DFT results

GGA-PBEsol gives tetragonal Ti<sub>4</sub>AgZn(110) surface (space group P4/mmm, no. 123) (6.2 Å slab) a density of states within about 0.2 eV of the Fermi energy of 1.671 states/eV per atom.
HSEsol predicts that tetragonal V<sub>3</sub>Cr<sub>2</sub>Ru(101) surface (space group P4/mmm, no. 123) (5.5 Å slab) has a density of states within about 0.2 eV of the Fermi energy of 0.587 states/eV per atom.
HSEsol gives CdO (space group Fm-3m) a density of states within about 0.4 eV of the Fermi energy of 0.009 states/eV per atom.
DD-RSH-CAM predicts that the point defect W<sub>Ge</sub> in chalcopyrite ZnGeP<sub>2</sub> (1 in every 10 substituted) (remark: doubtful) has a computed largest energy gap near the Fermi level of 0.855 eV. As measured, undoped ZnGeP2 (I-42d) has a band gap of 2.1 eV (single crystal, 300 K).
mBEEF gives the neutral point defect O<sub>i</sub> in monoclinic ordered Hf<sub>2.5</sub>Zr<sub>1.5</sub>N (space group C2/c, no. 15) (40-atom supercell, elemental reference states) (remark: doubtful: it includes the strain energy of another functional's geometry) an E<sub>form</sub> of -5.37 eV.
r²SCAN gives trigonal NbMo<sub>2</sub>(10-10) surface (space group P-3m1, no. 164) (3.9 Å slab) a vacuum work function of 3.94 eV.
HSE predicts that orthorhombic Ta<sub>4</sub>Nb<sub>4</sub>Pb (space group Imm2, no. 44) has a V/N of 18.7 Å³/atom.
r²SCAN predicts that the point defect Zn<sub>Al</sub> (site 2 of 2) in trigonal Ga<sub>2</sub>AlAs<sub>3</sub> (space group P3m1, no. 156) (1 in every 6 substituted) has a cell length a of 4.009 Å, a unit cell dimension c of 19.60 Å, a ⟨d⟩ from the doped site to its 4 NNs of 2.444 Å and a change in cell volume per atom of -0.232 %.
r2SCAN+D4 predicts that a neutral O interstitial in Cd6SSe5 (space group P31m) (36-atom cell, from the pure elements) (remark: doubtful: it includes the strain energy of another functional's geometry) has an E<sub>form</sub> of 0.04 eV.
r²SCAN predicts that the point defect N<sub>P</sub> (site 3 of 5) in triclinic In<sub>6</sub>Al<sub>2</sub>P<sub>5</sub>As<sub>3</sub> (space group P1, no. 1) (1 in every 10 substituted) has a computed largest energy gap near the Fermi level of 0.609 eV and a computed energy gap between occupied and unoccupied states of 0.609 eV.
GW (G0W0@r2SCAN) predicts that Cd4Zn4SSe7 (space group Pm) has a computed largest energy gap near the Fermi level of 1.755 eV and a computed energy gap between occupied and unoccupied states of 1.755 eV.
r²SCAN predicts that monoclinic Ca<sub>2</sub>Zn<sub>3</sub>In(010) surface (space group Cm, no. 8) (6.8 Å slab) has a γ<sub>surf</sub> of 0.95 J/m^2.
r2SCAN+SOC predicts that MnCu<sub>2</sub>Al Heusler alloy(110) surface (4.1 Å slab) has a density of states within about 0.2 eV of the Fermi energy of 0.507 states/eV per atom, a largest local spin magnetic moment μ<sub>spin</sub> of 4.116 Bohr magnetons and a largest magnitude of the atomic orbital moment μ<sub>L</sub> of 0.005 Bohr magnetons.
r²SCAN gives tetragonal RuPtNi<sub>2</sub>Al<sub>4</sub>(110) surface (space group P4mm, no. 99) (4.2 Å slab) a vacuum work function of 4.89 eV.
r²SCAN predicts that Nb2Mo3WCr2N4 (space group I4mm) (remark: doubtful) has a density of states within about 0.4 eV of the Fermi energy of 0.412 states/eV per atom, a near-E<sub>F</sub> spin polarization of 10.11 %, a largest local spin magnetic moment μ<sub>spin</sub> of 2.623 Bohr magnetons and an energy of mixing ΔE<sub>mix</sub> (reference states: NbMo<sub>2</sub>CrN<sub>2</sub> and NbW<sub>2</sub>CrN<sub>2</sub>, both in space group P4mm) of -2.299 meV atom⁻¹.
r2SCAN-L gives the neutral point defect In<sub>Sc</sub> in cubic ScIrCoIn (space group F-43m, no. 216) (cell size N<sub>atoms</sub> = 32) a density of states within about 0.4 eV of the Fermi energy of 0.497 states/eV per atom.
HSE predicts that the point defect Ta<sub>Mo</sub> in D019 MoIr<sub>3</sub> (1 in every 6 substituted) (remark: doubtful: it includes the strain energy of another functional's geometry) has a substitution energy of -1.82 eV.
OFR2 predicts that Zr4V8W4C5N3 (space group Fmm2) (remark: doubtful: it includes the strain energy of another functional's geometry) has a formation energy from the elements of -0.57 eV atom⁻¹.
PET-OMat-S (machine-learned potential) gives orthorhombic CrPd<sub>5</sub>Au<sub>6</sub> (space group Immm, no. 71) (remark: not the ground state) a formation energy from the elements of -0.09 eV atom⁻¹.
HSE predicts that orthorhombic WAs<sub>2</sub>(010) surface (space group Cmc2<sub>1</sub>, no. 36) (11.7 Å slab) has a vacuum work function of 4.93 eV.
HSE gives the (001) surface of Ca2Pd2Au3 (space group C2/m) (19.2 Å film) (remark: doubtful: it includes the strain energy of another functional's geometry) a γ<sub>surf</sub> of 0.99 J/m^2.
r²SCAN predicts that cubic YRuZn<sub>4</sub> (space group F-43m, no. 216) has a cell length a of 7.177 Å.
GGA-PBEsol predicts that the (010) surface of Tb2Mo3Si4 (space group P21/c) (3.4 Å film) has a mean NN distance of 2.503 Å, a slab thickness between the outermost nuclei of 2.756 Å and a min. internuclear distance of 2.370 Å.
r²SCAN gives Hf2Pt2AlBi (space group I-42d) a conduction-band effective mass of 0.63 m_e.